DFT results

| crystal | space group | system | functional | remark | result |
|---|---|---|---|---|---|
| VZn | P4/nmm | - | r²SCAN | - | atomic volume 14.0 Å³ per atom |
| Mo5Ge3 | I4/mcm | (101)-oriented surface | r²SCAN | - | work function φ 4.41 eV |
| CdIn2Zr2S8 | Imm2 | - | r2SCAN+rVV10 | - | G-modulus 22 GPa; modulus of elasticity 59 GPa |
| CuTaO3 | R-3c | - | HSE | - | atomic volume 11.1 Å³ per atom |
| ordered Cd0.75Zn0.25Te | P63mc | - | r2SCAN+rVV10 | - | net spin moment 0.00 Bohr magnetons per atom |
| Be2In2O5 | P-1 | - | r²SCAN | - | ρ 5.25 g cm⁻³; cohesive energy 5.18 eV per atom |
| Sr7Nb6O21 | R-3 | - | r²SCAN | - | bulk modulus K 144 GPa |
| Ag24CAs7HS31 | Cm | - | r2SCANh | - | E_f -0.15 eV per atom |
| KGaAs2O7 | P-1 | (1-20) surface | r²SCAN | - | surface energy per unit area 0.66 J/m^2 |
| Ac2B15 | R-3m | (20-25)-oriented surface | r²SCAN | - | work function φ 4.08 eV |
| Zr2Fe3Ni | Pmma | (101) surface | r²SCAN | - | surface energy per unit area 2.29 J/m^2 |
| ScHfFeCoSi2 | Pmn21 | - | r²SCAN | - | ρ 7.51 g cm⁻³; ΔE vs. competing phases 30 meV per atom; cohesive energy 5.56 eV per atom; N(E_F) 0.37 per eV per atom |
| TaW4Pt7 | C2 | (010)-oriented surface | r²SCAN | - | surface energy per unit area 2.60 J/m^2 |
| Li11Mg2Ga5Al6O24 | C2/m | - | r2SCAN0 | - | calculated direct gap E_g^dir 8.33 eV; ρ 4.27 g cm⁻³; ΔE vs. competing phases 29 meV per atom |
| YScSb | P4/nmm | - | r²SCAN | the magnetic order is undecided | maximum on-site magnetic moment 0.30 μ_B; magnetisation μ_0M 0.05 T; magnitude of the spin polarization at the Fermi level 24 %; energy of the lowest non-ferromagnetic order relative to the ferromagnetic state 1 meV per magnetic atom |
| InPO4 | Pnma | carriers: electrons | HSE | - | smallest principal electron effective mass (HSE06) 0.41 m0; HSE06 electron effective mass along the heaviest direction 0.54 m0; assured conduction-band density of states effective mass at the HSE06 level 0.46 m0; electron Fermi-surface complexity factor calculated with the HSE06 hybrid functional 1; assured electron complexity factor (HSE06) 1; minimum vertical separation between the two lowest conduction bands near the CBM (HSE06) 1.38 eV |